DFT results

Task: estimate the r²SCAN+rVV10 result for a slab model of the orthorhombic Pca21 HfO2 (001) surface (free-standing, 6 cation layers) (polar along c, each face with 1 NH in place of 1 O per 26 Å² surface cell, polarity labels refer to the as-cut slab) (remark: not checked against measurements; the film left that phase as it relaxed, and what it became depends on the search).
Answer: half the slab's total excess 2D stress along the 5.01 Å lattice vector (tensile positive) -0.17 N/m and surface excess stress per side of the slab, at right angles to the 5.01 Å cell axis (negative if compressive) 4.32 N/m